Computed values

* CsUTaO$_6$ (space group Imma): r2SCAN EFG V$_{zz}$ (Cs) -1.00 ×10²¹ V/m², η of the EFG at Cs 0.71, absolute value of the nuclear quadrupole coupling constant of cesium 0.083 MHz, highest Cs NQR frequency 0.017 MHz, EFG V$_{zz}$ (U) 3.21 ×10²¹ V/m², η of the EFG at U 0.28
* Bi$_2$FeSbO$_8$ (space group Cmmm): r²SCAN+U Bi 6s PDOS at E$_F$ (states/eV/Bi atom) 0.33, Bi 6p PDOS at E$_F$ (states/eV/Bi atom) 0.009, Fe 3d PDOS at E$_F$ (states/eV/Fe atom) 0.13, Sb 5s PDOS at E$_F$ (states/eV/Sb atom) 0.012, Sb 5p PDOS at E$_F$ (states/eV/Sb atom) 0.033, O 2p PDOS at E$_F$ (states/eV/O atom) 0.20